Calculated properties

transition-state theory on HSE06-D3(BJ)//r²SCAN+rVV10 gives the reaction OH* + benzotriazole → C6H4N3* + H2O on a-SiO<sub>2</sub> with an OH site density of 4.1 sites/nm² (surface cell area 1.45 nm², p = 10 Pa) (remark: r2SCAN+rVV10 missed its lab check on sticking probabilities; one patch of a glass that a learned potential made; the slab has a lower form) a Arrhenius activation energy of the reaction from the adsorbed state (250 °C) of 1.37 eV, a log10 of the rate constant of the reaction from the adsorbed state in s⁻¹ (250 °C) of -0.6, a log10 of the reverse rate constant in s⁻¹ (250 °C) of 8.6 and a log10 of the reaction probability per collision (250 °C) of -5.3.